Calculated properties

PbZn3Se3Te (space group R3m) / DFT-PBEsol / calculated band gap: 0.00 eV
Ta2WSiC4 (space group P3m1) / DFT-r2SCAN (remark: without LO-TO splitting) / highest optical phonon frequency at Γ: 734 cm-1
LaIrAu (space group P-6m2) / PET-OMat-S (machine-learned potential) / cell volume per atom: 23.8 Å^3/atom
MgAl (space group Pm-3m) / DFT-r2SCAN / density of states within about 0.2 eV of the Fermi energy: 0.337 states/eV per atom / mean magnitude of the group velocity on the Fermi surface: 13.53 10⁵ m/s